First-principles data

| Formula | System | Method | Remark | Log10 of the reaction probability per collision (250 °C) |
|---|---|---|---|---|
| bare TiN(100) | reaction [C4H10N]* + Ru(tmm)(CO)3 → [C4H10N]Ru(tmm)(CO)2* + CO (Ru(tmm)(CO)3 = tricarbonyl(trimethylenemethane)ruthenium) at a full inhibitor layer of butylamine (bound by BuNH2 → C4H10N* + ½ H2; 5.6 per nm²), 1.78 nm² cell, gas at 10 Pa | transition-state theory on rev-vdW-DF2//r2SCAN+rVV10 | not checked against measurements; from a constrained structure, not a true saddle; with estimated vibrations | -43.2 |